gas-phase dissociation SH(OEt)⁺ → S(OEt) + H⁺ | ωB97M-V//ωB97X-D3(BJ) (remark: not checked against measurements) | dissociation energy at 0 K: 8.05 eV
gas-phase dissociation InMe(NMe2)2⁺ → InMe(NMe2)⁺ + NMe2 | ωB97M-V//ωB97X-D3(BJ) (remark: not checked against measurements) | dissociation energy at 0 K: 1.64 eV
dissociation of gaseous LaI2(OH)⁻ into LaI2⁻ and OH | ωB97M-V//ωB97X-D3(BJ) (remark: not checked against measurements) | dissociation energy at 0 K: 5.26 eV
gas-phase dissociation Te(SiMe3)⁺ → Te⁺ + SiMe3 | ωB97M-V//ωB97X-D3(BJ) (remark: not checked against measurements) | dissociation energy at 0 K: 4.04 eV
gas-phase dissociation BEt⁺ (rearranged) → B + C2H5⁺ | ωB97M-V//ωB97X-D3(BJ) (remark: not checked against measurements) | dissociation energy at 0 K: 3.32 eV
dissociation of rearranged PbI3⁺ into PbI2 and I⁺ in the gas phase | ωB97M-V//ωB97X-D3(BJ) (remark: not checked against measurements) | dissociation energy at 0 K: 3.08 eV
gas-phase dissociation IrCp(OH2)⁻ (in loosely held pieces) → IrCp⁻ + H2O | ωB97M-V//ωB97X-D3(BJ) (remark: not checked against measurements) | dissociation energy at 0 K: 0.46 eV
gas-phase dissociation SnF4(PMe3)⁺ → SnF3(PMe3)⁺ (as loosely held pieces) + F | ωB97M-V//ωB97X-D3(BJ) (remark: not checked against measurements) | dissociation energy at 0 K: 0.77 eV